Calculated properties

crystal & space group & functional & nearest neighbours (Ca–Sn) [Å] & nearest neighbours (Sr–Ca) [Å] \\
\hline
SnCaSr & P63/mmc & DFT (r2SCAN) & 3.15 & 3.70 \\